DFT results

crystal & symmetry & theory & phonon energy below which half of the resistivity at 77 K lies [meV] \\
\hline
LuZnSn$_{2}$ & No. 129 & PBEsol+SOC & 8.1 \\
La$_{2}$NiPtP$_{2}$ & No. 187 & DFT-r2SCAN & 12 \\
Ti$_{2}$Rh & No. 139 & DFT-r2SCAN & 19 \\
WAl5 & P6322 & PBEsol+SOC & 16 \\
MgZr$_{4}$Rh & No. 123 & DFT-r2SCAN & 10 \\
C15 CaPt$_{2}$ & - & PBEsol+SOC & 10 \\
Mg$_{8}$Rh$_{4}$B & No. 227 & DFT-r2SCAN & 12 \\
CsCl-type YCu & - & DFT-r2SCAN & 8.4 \\
Hf$_{2}$N & No. 164 & PBEsol+SOC & 14 \\
half-Heusler LiInSn & No. 216 & PBEsol+SOC & 4.5 \\
Zr$_{3}$Si$_{2}$ & No. 127 & DFT-r2SCAN & 19 \\
ScRu$_{6}$P$_{4}$ & No. 187 & DFT-r2SCAN & 14 \\
Sr$_{2}$Ir & No. 225 & PBEsol+SOC & 7.0 \\
CrB-type HfAl & No. 63 & PBEsol+SOC & 11 \\
SrPdCd$_{2}$ & No. 63 & DFT-r2SCAN & 8.7 \\
TaRu$_{3}$ & No. 139 & PBEsol+SOC & 16 \\
WN & Cm & PBEsol+SOC & 14 \\
HgSb$_{2}$ & No. 164 & DFT-r2SCAN & 5.2 \\
PtSbS & No. 198 & PBEsol+SOC & 9.7 \\
Pr$_{4}$C$_{2}$Cl$_{5}$ & No. 71 & DFT-r2SCAN & 6.8 \\
β-ZrSi & Cmcm & DFT-r2SCAN & 21 \\
G-phase Ti$_{6}$Ni$_{7}$Al$_{16}$ & - & DFT-r2SCAN & 11 \\
ordered NiGe$_{0.5}$Si$_{0.5}$ & No. 26 & DFT-r2SCAN & 16 \\
Np & Pnma & PBEsol+SOC & 12 \\
Sc$_{5}$Bi$_{4}$Te & No. 87 & PBEsol+SOC & 11 \\
YVB$_{4}$ & No. 55 & DFT-PBEsol & 25 \\
LiCaPb & P-6m2 & DFT-r2SCAN & 7.7 \\
SrNiGe & No. 62 & DFT-r2SCAN & 11 \\
HfGe$_{2}$ & No. 63 & DFT-r2SCAN & 14 \\
Ti8AlC4 & I4/m & DFT-r2SCAN & 24 \\
Ti$_{2}$MnPt & No. 123 & DFT-r2SCAN & 9.3 \\
TbCd$_{3}$ & No. 194 & DFT-r2SCAN & 8.5 \\